Calculated properties

compound & symmetry & case & method & surface energy [J/m2] \\
\hline
rhombohedral CdSnPAs & R3m, rhombohedral & (11-20)-oriented surface, 4.2 Å film & DFT (PBEsol) & 0.4 \\